1. HfTaVC2 (C2): WC (remark: doubtful: it includes the strain energy of another functional's geometry) enthalpy of mixing ΔH_mix from the Immm end members HfV₂C₂ and HfTa₂C₂ 34.44 meV/atom